{"compound": "baddeleyite-type HfO2", "system": "vacancy on the O sublattice next to Hf-site W (V_O–W_Hf), charge -2, spin 1, on the O site with 3 Hf at a mean 2.08 Å, about C1 symmetry, nucleus: Hf with 6 O at 2.06 to 2.38 Å and 1 W at 2.75 Å, 2.75 Å from the atom with the most spin", "method": "hybrid DFT (HSE06)", "remark": "hardly checked against measurements for such a metal; the ground state is unsure; the isotropic part lacks core polarization", "¹⁷⁷Hf principal hyperfine coupling constant (smallest in magnitude) [MHz]": -22.1, "intermediate-magnitude principal value of the ¹⁷⁷Hf hyperfine tensor [MHz]": -23.5, "¹⁷⁷Hf HFC principal value Aii (greatest in magnitude) [MHz]": -25.2}